r2SCAN run on BaAgAu2Si (P4/mmm) finished: field gradient Vzz (Si) = -1.63 ×10²¹ V/m², field gradient's asymmetry (Si) = 0.00
HSE06 run on Na3Tm3ZrS8 (R-3m) (remark: 4f levels left out) finished: calculated least direct gap = 2.75 eV